Task: estimate the DD-r2SCANH result for BeAl2SiP4 (space group I-42m).
Answer: calculated energy gap 2.23 eV

Task: estimate the DFT-HSE06 result for triclinic In8Ga23IrO48 (space group P1, triclinic).
Answer: calculated energy gap 1.87 eV

Task: estimate the r2SCANh result for monoclinic ZnBe3Se4 (space group Cm, monoclinic) (spin-restricted).
Answer: calculated energy gap 3.59 eV

Task: estimate the DFT-r2SCAN result for Mg2Zr (space group P-3m1).
Answer: calculated energy gap 0.00 eV

Q: What does DFT-r2SCAN give for monoclinic Sc2(NH2)F5 (space group C2, monoclinic)?
A: The calculated energy gap is 5.03 eV.

Q: What does DFT-r2SCAN give for monoclinic TlBa6Lu2Ta3O18 (space group C2/m, monoclinic)?
A: The calculated energy gap is 3.24 eV.

Q: What does DFT-r2SCAN give for Mg2RuH6 (space group Fm-3m)?
A: The calculated energy gap is 3.51 eV.

Q: What does DFT-HSE06 give for trigonal PbMgTeO6 (space group P321, trigonal)?
A: The calculated energy gap is 2.12 eV.